Simulation summary

- (0001)-oriented wurtzite-type Al₀.₈₆Sc₀.₁₄N between Mo-terminated MoN(0001) electrodes at zero bias, 8 cation layers thick, ordered alloy with zigzag minority-cation chains, NiAs-type MoN strained to match the film, abrupt interfaces, single domain: HSE06 band edges on the r2SCAN+rVV10 line-up (remark: this method missed its lab check) electron injection barrier at the electrode from which the polarization points away 1.82 eV, E_C − E_F at the interface that the polarisation points towards 2.41 eV, p-type Schottky barrier with polarisation pointing away from the interface 3.03 eV, φ_Bp at the interface where P points from the film into the electrode 2.44 eV
- wurtzite AlN(0001) film sandwiched between two Ni(001) electrodes under short-circuit boundary conditions, 8 cation layers, fcc nickel pseudomorphic to the film, single ferroelectric domain, abrupt junctions: PBEsol on r2SCAN+rVV10 geometries (remark: the same calculation in HSE06 missed its lab check; the electrode is strained by up to 5.8%) electron injection barrier at the electrode from which the polarization points away 2.53 eV, E_C − E_F at the interface that the polarisation points towards 2.64 eV, p-type Schottky barrier with polarisation pointing away from the interface 1.69 eV, φ_Bp at the interface where P points from the film into the electrode 1.58 eV
- shorted Hf₀.₅Zr₀.₅O₂ FeCAP (Pca21 phase, (001) orientation) with RuAl(110) on both sides, 8 cation planes thick, ordered alloy, CsCl-type RuAl strained to fit the film, abrupt single-domain model, polarization counted from cubic fluorite, with 1/2 O removed for each outermost cation at its top interface, polarized toward the top interface: HSE06 band edges on the r2SCAN+rVV10 line-up (remark: this method missed its lab check) electron injection barrier at the electrode from which the polarization points away 2.09 eV, E_C − E_F at the interface that the polarisation points towards 2.06 eV, p-type Schottky barrier with polarisation pointing away from the interface 3.69 eV, φ_Bp at the interface where P points from the film into the electrode 3.72 eV
- ferroelectric o-phase (Pca21) HfO₂ (001) layer between two grounded Zr-terminated ZrB₂ (0001) contacts, 8 cation monolayers, single-domain state, abrupt contacts to AlB₂-type ZrB₂ strained onto the film, P defined relative to centrosymmetric cubic fluorite: LDA on r2SCAN+rVV10 geometries (remark: the same calculation in HSE06 missed its lab check) electron injection barrier at the electrode from which the polarization points away 0.90 eV, E_C − E_F at the interface that the polarisation points towards 0.36 eV, p-type Schottky barrier with polarisation pointing away from the interface 3.37 eV, φ_Bp at the interface where P points from the film into the electrode 3.91 eV
- (0001)-oriented wurtzite-type ZnO between N-terminated WN(0001) electrodes at zero bias, 8 cation layers, NiAs-type WN pseudomorphic to the film, single ferroelectric domain, abrupt junctions: PBEsol on r2SCAN+rVV10 geometries (remark: the same calculation in HSE06 missed its lab check; an electrode reconstructed; a band edge is near the Fermi level in r2SCAN+rVV10, so carriers may spill into the film) electron injection barrier at the electrode from which the polarization points away -0.21 eV, E_C − E_F at the interface that the polarisation points towards 0.05 eV, p-type Schottky barrier with polarisation pointing away from the interface 0.91 eV, φ_Bp at the interface where P points from the film into the electrode 0.66 eV
- a shorted capacitor of wurtzite Ga0.67Sc0.33N (0001) between CoAl(110) electrodes, 8 cation planes thick, ordered alloy with zigzag chains of the rarer cation, CsCl-type CoAl strained to fit the film, abrupt single-domain model: PBEsol with a finer k-mesh on r2SCAN+rVV10 geometries (remark: the same calculation in HSE06 missed its lab check; the electrode is strained by up to 6.6%) electron injection barrier at the electrode from which the polarization points away 1.01 eV, E_C − E_F at the interface that the polarisation points towards 1.66 eV, p-type Schottky barrier with polarisation pointing away from the interface 2.04 eV, φ_Bp at the interface where P points from the film into the electrode 1.39 eV
- a shorted capacitor of wurtzite Al0.67Sc0.33N (0001) between Ti-ended TiN(111) electrodes, 8 cation planes thick, ordered alloy with zigzag chains of the rarer cation, rock-salt TiN strained to fit the film, abrupt single-domain model, with Mo in place of the metal of the electrode's first plane at its top interface, polarized away from the top interface: r2SCAN+rVV10 (remark: the same calculation in HSE06 missed its lab check; the electrode is strained by up to 5.6%; an electrode reconstructed) electron injection barrier at the electrode from which the polarization points away 0.88 eV, E_C − E_F at the interface that the polarisation points towards 1.70 eV, p-type Schottky barrier with polarisation pointing away from the interface 2.48 eV, φ_Bp at the interface where P points from the film into the electrode 1.66 eV
- tetragonal BaTiO₃(001) thin film (space group P4mm) with chromium (001) top and bottom electrodes shorted together, 16 cation planes thick, ending in TiO2 below and BaO above, bcc Cr strained to fit the film, abrupt single-domain model, polarized away from the top interface, reached by spontaneous reversal from the opposite polarity: PBEsol on r2SCAN+rVV10 geometries (remark: the same calculation in HSE06 missed its lab check; carriers spilled into the film in r2SCAN+rVV10, so barriers and fields reflect a pinned band edge, not the interface; electrons in the film probably pin an interface's barrier) electron injection barrier at the electrode from which the polarization points away -0.52 eV, E_C − E_F at the interface that the polarisation points towards 0.01 eV, p-type Schottky barrier with polarisation pointing away from the interface 2.35 eV, φ_Bp at the interface where P points from the film into the electrode 1.82 eV
- P4mm KNbO₃(001) slab between two SrO-terminated SrMoO₃(001) electrodes held at the same potential, 17 cation planes thick, ending in NbO2, cubic perovskite SrMoO3 strained to fit the film, started as one domain, polarity named as it started: PBEsol with a finer k-mesh on r2SCAN+rVV10 geometries (remark: the same calculation in HSE06 missed its lab check; the film split into two opposed domains, so its polarization and field are only means; sensitive to the k-mesh; carriers spilled into the film in r2SCAN+rVV10, so barriers and fields reflect a pinned band edge, not the interface; rough, as the potential in the film isn't linear) electron injection barrier at the electrode from which the polarization points away -0.31 eV, E_C − E_F at the interface that the polarisation points towards -0.37 eV, p-type Schottky barrier with polarisation pointing away from the interface 1.83 eV, φ_Bp at the interface where P points from the film into the electrode 1.89 eV
- shorted capacitor of polar (Pca21) Hf0.5Zr0.5O2 (001) on Ti-ended TiN(111) and under Au(111), 8 cation planes thick, ordered alloy, rock-salt TiN and fcc Au strained to fit the film, abrupt single-domain model, polarization counted from cubic fluorite, polarized away from the top interface: r2SCAN+rVV10 (remark: the same calculation in HSE06 missed its lab check; the film became distorted at an interface) electron injection barrier at the electrode from which the polarization points away 2.34 eV, E_C − E_F at the interface that the polarisation points towards 0.40 eV, p-type Schottky barrier with polarisation pointing away from the interface 2.29 eV, φ_Bp at the interface where P points from the film into the electrode 4.22 eV
- shorted capacitor of tetragonal (P42/nmc) Hf0.5Zr0.5O2 (100) between O-ended RuO2(100) electrodes, 8 cation planes thick, ordered alloy, clamped to the polar phase's lattice, pseudocubic indices, fourfold axis in the plane along the polar phase's long axis, rutile RuO2 strained to fit the film, abrupt single-domain model: LDA on r2SCAN+rVV10 geometries (remark: the same calculation in HSE06 missed its lab check; an electrode reconstructed) Schottky barrier for electrons, averaged over the two electrodes 2.42 eV, hole Schottky barrier φ_p (top and bottom interface average) 1.73 eV
- shorted capacitor of tetragonal (P42/nmc) HfO2 (100) between O-ended RuO2(100) electrodes, 8 cation planes thick, clamped to the polar phase's lattice, pseudocubic indices, fourfold axis in the plane along the polar phase's long axis, rutile RuO2 strained to fit the film, abrupt single-domain model: RPBE on r2SCAN+rVV10 geometries (remark: the same calculation in HSE06 missed its lab check; the film's middle turned polar; an electrode reconstructed) Schottky barrier for electrons, averaged over the two electrodes 2.85 eV, hole Schottky barrier φ_p (top and bottom interface average) 1.73 eV
- short-circuited metal-ferroelectric-metal stack of orthorhombic Pca2_1 ZrO₂(001) with NiO₂-terminated LaNiO₃(001) on both sides, film of 8 cation planes, cubic perovskite LaNiO₃ strained to match the film, sharp interfaces with a single domain, polarization referenced to cubic fluorite: self-consistent HSE06 on r2SCAN+rVV10 geometries (remark: the same calculation in HSE06 missed its lab check; the electrode is strained by up to 5.7%; an electrode reconstructed; sensitive to spin; carriers spilled into the film in r2SCAN+rVV10, so barriers and fields reflect a pinned band edge, not the interface; a hybrid is unreliable in the metal) electron injection barrier at the electrode from which the polarization points away 4.92 eV, E_C − E_F at the interface that the polarisation points towards 4.66 eV, p-type Schottky barrier with polarisation pointing away from the interface 0.64 eV, φ_Bp at the interface where P points from the film into the electrode 0.90 eV
- a shorted capacitor of polar (Pca21) Hf0.5Zr0.5O2 (001) between W(110) electrodes, 8 cation planes thick, ordered alloy, bcc W strained to fit the film, abrupt single-domain model, polarization counted from cubic fluorite, with 1/2 O removed and 1/2 F added for each outermost cation at its top interface, polarized toward the top interface: PBEsol on r2SCAN+rVV10 geometries (remark: the same calculation in HSE06 missed its lab check) E_C − E_F at the interface that the polarisation points towards 1.62 eV
- wurtzite Al₀.₆₇Sc₀.₃₃N(0001) grown on W(110) and capped with Al(111), under short-circuit conditions, 8 cation planes thick, ordered alloy with zigzag chains of the rarer cation, bcc W and fcc Al strained to fit the film, abrupt single-domain model, polarized away from the top interface: PBEsol on r2SCAN+rVV10 geometries (remark: the same calculation in HSE06 missed its lab check; an electrode reconstructed) electron injection barrier at the electrode from which the polarization points away 0.77 eV, E_C − E_F at the interface that the polarisation points towards 1.23 eV, p-type Schottky barrier with polarisation pointing away from the interface 2.16 eV, φ_Bp at the interface where P points from the film into the electrode 1.70 eV
- polar orthorhombic Hf₀.₅Zr₀.₅O₂(111) thin film (space group Pca2_1) with iridium (111) top and bottom electrodes shorted together, 6 cation planes thick, ordered alloy, fcc Ir strained to fit the film, abrupt single-domain model, polarization counted from cubic fluorite, with 1/2 O removed and 1/2 N added for each outermost cation at its top interface, polarized away from the top interface: RPBE on r2SCAN+rVV10 geometries (remark: the same calculation in HSE06 missed its lab check) electron injection barrier at the electrode from which the polarization points away 1.77 eV, E_C − E_F at the interface that the polarisation points towards 2.05 eV, p-type Schottky barrier with polarisation pointing away from the interface 2.37 eV, φ_Bp at the interface where P points from the film into the electrode 2.09 eV
- ferroelectric o-phase (Pca21) Hf₀.₅Zr₀.₅O₂ (001) layer between two grounded N-terminated TiN (111) contacts, ordered-alloy film of 8 cation layers, rocksalt TiN strained to the film lattice, monodomain with sharp interfaces, P relative to cubic fluorite, 1/2 H added per outermost cation at the top interface, P directed toward the top electrode: HSE06 band edges on the r2SCAN+rVV10 line-up (remark: this method missed its lab check; an electrode reconstructed) electron injection barrier at the electrode from which the polarization points away 3.09 eV, E_C − E_F at the interface that the polarisation points towards 4.35 eV, p-type Schottky barrier with polarisation pointing away from the interface 2.71 eV, φ_Bp at the interface where P points from the film into the electrode 1.45 eV
- (111)-oriented polar orthorhombic Hf₀.₅Zr₀.₅O₂ (space group Pca2_1) between short-circuited (0001)-oriented ruthenium electrodes, 6 cation planes thick, ordered alloy, hcp Ru strained to fit the film, abrupt single-domain model, polarization counted from cubic fluorite, with Zn in place of all the outermost cations and 1 O removed for each outermost cation at its top interface, polarized toward the top interface: r2SCAN+rVV10 (remark: the same calculation in HSE06 missed its lab check) electron injection barrier at the electrode from which the polarization points away 1.85 eV, E_C − E_F at the interface that the polarisation points towards 2.61 eV, p-type Schottky barrier with polarisation pointing away from the interface 2.73 eV, φ_Bp at the interface where P points from the film into the electrode 1.97 eV